Calculated properties

GGA-PBEsol gives Al4SbAs3 (P-43m, no. 215) (remark: doubtful) a static k value of 12.6.